formula; symmetry; theory; result
MoPt3Si4; #62; a learned potential, quasi-harmonic to first order, on a structure that the potential relaxed and DFT didn't; "MLIP-predicted CLTE at T = 300 K, averaged over the three axes 7.4 ppm/°C; mean linear thermal expansion coefficient from 300 to 1000 K predicted by a machine-learning potential 8.0 ppm/°C; Grüneisen parameter γ at 300 K (MLIP) 1.84; MLIP-predicted isochoric thermal pressure coefficient at 300 K 4.60 MPa/K; lattice thermal expansion coefficient (1/a)(da/dT) at 300 K with an ML potential 9.3 ppm/°C; coefficient of thermal expansion in the b direction at 300 K calculated with a machine learning interatomic potential 3.5 ppm/°C"
AlSiCN; #156; a learned potential, quasi-harmonic to first order, on a structure that the potential relaxed and DFT didn't; "MLIP-predicted CLTE at T = 300 K, averaged over the three axes 2.7 ppm/°C; mean linear thermal expansion coefficient from 300 to 1000 K predicted by a machine-learning potential 4.5 ppm/°C; Grüneisen parameter γ at 300 K (MLIP) 0.75; MLIP-predicted isochoric thermal pressure coefficient at 300 K 1.69 MPa/K; lattice thermal expansion coefficient (1/a)(da/dT) at 300 K with an ML potential 2.7 ppm/°C; coefficient of thermal expansion in the b direction at 300 K calculated with a machine learning interatomic potential 2.7 ppm/°C"
Ti5N2; #15; a learned potential, quasi-harmonic to first order, on a structure that the potential relaxed and DFT didn't; "MLIP-predicted CLTE at T = 300 K, averaged over the three axes 5.5 ppm/°C; mean linear thermal expansion coefficient from 300 to 1000 K predicted by a machine-learning potential 6.6 ppm/°C; Grüneisen parameter γ at 300 K (MLIP) 1.16; MLIP-predicted isochoric thermal pressure coefficient at 300 K 2.90 MPa/K"
cubic antiperovskite La3AlN; -; a learned potential, quasi-harmonic to first order, on a structure that the potential relaxed and DFT didn't; "MLIP-predicted CLTE at T = 300 K, averaged over the three axes 6.4 ppm/°C; mean linear thermal expansion coefficient from 300 to 1000 K predicted by a machine-learning potential 6.9 ppm/°C; Grüneisen parameter γ at 300 K (MLIP) 0.97; MLIP-predicted isochoric thermal pressure coefficient at 300 K 1.44 MPa/K; lattice thermal expansion coefficient (1/a)(da/dT) at 300 K with an ML potential 6.4 ppm/°C; coefficient of thermal expansion in the b direction at 300 K calculated with a machine learning interatomic potential 6.4 ppm/°C"